- Co$_6$Fe$_5$Pt (Pmmm): PET-OMat-S (machine-learned potential) lowest optical phonon at the zone centre (negative if imaginary) 75.06 cm⁻¹
- TiSiO4 (F-43m): PBE lowest optical phonon at the zone centre (negative if imaginary) 23.02 cm⁻¹
- HgZn3S4 (P-4m2), +1.2% biaxial strain in the (001) plane: CHGNet 0.3.0 (machine-learned potential) lowest optical phonon at the zone centre (negative if imaginary) 37.51 cm⁻¹
- hexagonal tungsten carbide: PBE lowest optical phonon at the zone centre (negative if imaginary) 565.4 cm⁻¹
- LaNi3Pb2 (P6/mmm): PET-OMat-S (machine-learned potential) lowest optical phonon at the zone centre (negative if imaginary) -68.95 cm⁻¹
- HfZrTi2N4 (Cm): PET-MAD-S 1.6 (machine-learned potential) lowest optical phonon at the zone centre (negative if imaginary) 141.2 cm⁻¹
- YRh3C (Pm-3m), -1.5% uniaxial strain along [111]: LDA lowest optical phonon at the zone centre (negative if imaginary) 84.34 cm⁻¹
- CdCoSb2S2 (#6): LDA lowest optical phonon at the zone centre (negative if imaginary) 67.59 cm⁻¹